Calculated properties

Ta2AgF11 in Ibam, #72; r2SCAN shifted to the HSE06 gap; index of refraction along a at a wavelength of 589 nm 1.53; n (E ∥ b, λ = 589 nm) 1.59; refractive index nc at 589 nm 1.58
Cr2AgAu9 in P4/mmm; r2SCAN meta-GGA; magnitude of ms(Cr) with SOC 3.87 μ_B; net spin magnetic moment including spin–orbit interaction 9.10 μB per formula unit
GaY4Te2Se in P2/m, #10; r2SCAN+rVV10; average imaginary part of the interband relative permittivity (800–2500 nm) 13
YAu6Si2 in P4/mmm; r2SCAN meta-GGA; worst-axis ρ0λ 15.1 ×10⁻¹⁶ Ω m²